DFT results

Compound  Symmetry  Method  Remark  E_form [eV/atom]
Ti3MoRu2  P4/mmm  LDA  doubtful: it includes the strain energy of another functional's geometry  -0.5
Cs2GeBr4ClI  I4mm  PBEsol  -  -1.3
NiAuSnSb  P3m1  MACE-MPA-0 (machine-learned potential)  -  -0.2
MgMo2Si2  P4/mbm  HSE06  doubtful: it includes the strain energy of another functional's geometry  -0.4
Cu3Pd5Sn3  Cm  r2SCAN  -  -0.3
Pb4SnSe4Te  R-3m  PBEsol  -  -0.5
LuHCl  R-3m  r2SCAN+D3(BJ)  -  -1.6
Co12Cu3Pd  P-6m2  PET-OMat-S (machine-learned potential)  -  0.1
MgIn2ZnSn2  Ibam  r2SCAN+rVV10  -  0.0
Sn3TeSe8  R-3m  r2SCAN+D3(BJ)  -  -0.3
alpha-Sr2VO4  I4/mmm  r2SCAN  -  -3.1
CaBSi  P-6m2  WC  doubtful: it includes the strain energy of another functional's geometry  -0.4